| compound | case | theory | remark | initial-state contribution to the Ga 1s binding energy shift from the average over Ga atoms in the defect-free film [eV] | defect-induced initial-state shift in the Ga 1s binding energy of the same atom [eV] |
|---|---|---|---|---|---|
| non-crystalline In-Ga oxide of metal composition In:Ga = 1:2 | Ga atom (bonded to 4 O; 2.10 Å from the defect) at an O vacancy (charge +2; the missing O was bonded to 4 Ga; nearest metals Ga at 2.1 Å, Ga at 2.1 Å, Ga at 2.1 Å, Ga at 2.2 Å and Ga at 3.3 Å) | DFT (r2SCAN) | not checked against measurements; a learned potential made the glass; without the cell's charged background, about 0.2 eV higher per unit of positive charge; with the core hole its sign may differ | 0.40 | 0.45 |
| non-crystalline Ga$_{2}$O$_{3}$ | Ga atom (bonded to 6 O; 3.47 Å from the defect) at an O vacancy holding one H (charge -1; as H on metal; the missing O was bonded to 3 Ga; nearest metals Ga at 1.3 Å, Ga at 1.6 Å, Ga at 2.6 Å, Ga at 3.5 Å and Ga at 3.5 Å) | DFT (r2SCAN) | not checked against measurements; a learned potential made the glass; metals trap two of the electrons, and in HSE06 such forms are almost never as stable as charge +1; without the cell's charged background, about 0.2 eV higher per unit of positive charge; with the core hole its sign may differ | 0.00 | -0.31 |
| amorphous InGaZnO4 | Ga atom (bonded to 4 O; 3.73 Å from the defect) at an O vacancy holding one H (charge +1; as H on metal; the missing O was bonded to 3 In and 1 Zn; nearest metals Zn at 1.8 Å, In at 2.2 Å, In at 2.3 Å, In at 2.5 Å and Zn at 3.0 Å) | DFT (r2SCAN) | not checked against measurements; a learned potential made the glass; without the cell's charged background, about 0.2 eV higher per unit of positive charge; with the core hole its sign may differ | -0.08 | 0.04 |
| amorphous In-Ga oxide (In:Ga = 1:5) | Ga atom (neighbours O at 1.82, 1.90, 1.97 and 1.98 Å; H at 1.74 Å; nearest metal Ga at 2.79 Å; 1.74 Å from the defect) at interstitial H (charge -1; as H on metal; nearest metals Ga at 1.7 Å, In at 2.0 Å, Ga at 3.1 Å, Ga at 3.2 Å and Ga at 3.2 Å) | DFT (r2SCAN) | not checked against measurements; a learned potential made the glass; usually not the lowest form at this charge; includes a lasting rearrangement of the glass; without the cell's charged background, about 0.2 eV higher per unit of positive charge; with the core hole its sign may differ | -0.36 | -0.10 |
| amorphous In-Ga-Zn oxide (In:Ga:Zn = 3:1:2) | Ga atom (bonded to 4 O; 3.64 Å from the defect) at interstitial H (charge -1; as H on metal; nearest metals Zn at 1.8 Å, In at 1.9 Å, In at 2.8 Å, Zn at 3.1 Å and Ga at 3.3 Å) | DFT (r2SCAN) | not checked against measurements; a learned potential made the glass; usually not the lowest form at this charge; without the cell's charged background, about 0.2 eV higher per unit of positive charge; with the core hole its sign may differ | -0.46 | -0.02 |
| amorphous InGaZnO_x (In/Ga/Zn molar ratio 1/3/2) | Ga atom (bonded to 4 O; 3.81 Å from the defect) at an O vacancy (charge 0; the missing O was bonded to 2 In, 1 Ga and 1 Zn; nearest metals In at 1.8 Å, In at 1.9 Å, Ga at 2.2 Å, Zn at 2.5 Å and Ga at 3.6 Å) | DFT (r2SCAN) | not checked against measurements; a learned potential made the glass; with the core hole its sign may differ | 0.04 | 0.12 |
| non-crystalline Ga-Zn oxide of metal composition Ga:Zn = 5:1 | Ga atom (bonded to 5 O; 3.81 Å from the defect) at interstitial H (charge -1; as a hydroxyl; nearest metals Ga at 2.4 Å, Ga at 2.4 Å, Zn at 2.9 Å, Ga at 2.9 Å and Ga at 3.3 Å) | DFT (r2SCAN) | not checked against measurements; a learned potential made the glass; metals trap two of the electrons, and in HSE06 such forms are almost never as stable as charge +1; without the cell's charged background, about 0.2 eV higher per unit of positive charge; with the core hole its sign may differ | -0.22 | 0.16 |
| amorphous InGaZnO_x (In/Ga/Zn molar ratio 1/3/6) | Ga atom (with a share of the trapped electrons; neighbours O at 1.86, 1.89 and 1.90 Å; nearest metal Ga at 2.51 Å; 1.67 Å from the defect) at an O vacancy (charge 0; the missing O was bonded to 1 In, 2 Ga and 1 Zn; nearest metals Ga at 1.7 Å, Ga at 1.7 Å, Zn at 1.8 Å, In at 2.7 Å and Ga at 3.2 Å) | DFT (r2SCAN) | not checked against measurements; a learned potential made the glass; with the core hole its sign may differ | 0.59 | 0.25 |
| amorphous In-Ga-Zn oxide (In:Ga:Zn = 2:1:3) | Ga atom (with a share of the trapped electrons; neighbours O at 1.86, 1.90 and 1.98 Å; nearest metal In at 2.62 Å; 3.84 Å from the defect) at interstitial H (charge -1; as a hydroxyl; nearest metals Zn at 2.4 Å, Zn at 2.5 Å, In at 2.6 Å, In at 2.6 Å and In at 2.7 Å) | DFT (r2SCAN) | not checked against measurements; a learned potential made the glass; metals trap two of the electrons, and in HSE06 such forms are almost never as stable as charge +1; includes a lasting rearrangement of the glass; without the cell's charged background, about 0.2 eV higher per unit of positive charge; with the core hole its sign may differ | 0.37 | 0.03 |
| non-crystalline In-Ga oxide of metal composition In:Ga = 1:1 | Ga atom (bonded to 4 O; to 5 O without the defect; 2.98 Å from the defect) at interstitial H (charge -1; as H on metal; nearest metals Ga at 1.7 Å, In at 2.0 Å, In at 2.7 Å, Ga at 3.0 Å and In at 3.6 Å) | DFT (r2SCAN) | not checked against measurements; a learned potential made the glass; usually not the lowest form at this charge; without the cell's charged background, about 0.2 eV higher per unit of positive charge; with the core hole its sign may differ | -0.26 | -0.17 |
| amorphous InGaZnO_x (In/Ga/Zn molar ratio 2/3/1) | Ga atom (neighbours O at 1.80, 1.85, 1.89 and 1.89 Å; nearest metal Ga at 2.91 Å; 2.92 Å from the defect) at interstitial H (charge +1; as a hydroxyl; nearest metals Ga at 2.6 Å, Zn at 2.6 Å, Ga at 2.6 Å, Ga at 2.9 Å and Ga at 3.3 Å) | DFT (r2SCAN) | not checked against measurements; a learned potential made the glass; without the cell's charged background, about 0.2 eV higher per unit of positive charge; with the core hole its sign may differ | 0.51 | 0.43 |
| amorphous InGaZnO_x (In/Ga/Zn molar ratio 4/1/1) | Ga atom (bonded to 4 O; 2.69 Å from the defect) at an O vacancy holding one H (charge +1; as H on metal; the missing O was bonded to 1 In and 2 Ga; nearest metals Ga at 1.8 Å, In at 2.3 Å, Ga at 2.7 Å, In at 3.6 Å and In at 3.6 Å) | DFT (r2SCAN) | not checked against measurements; a learned potential made the glass; without the cell's charged background, about 0.2 eV higher per unit of positive charge; with the core hole its sign may differ | 0.19 | 0.34 |